Crystal, Symmetry, Theory, Remark, N(E) within ~0.2 eV of E_F [states/eV per atom]
HfZrPt₂Pd₄, #123, AM05, "doubtful: the average over energy may be far from the value at the Fermi level itself, and can even change the other way", 0.288
Sr₂CoAuIn₄, #38, WC, -, 0.634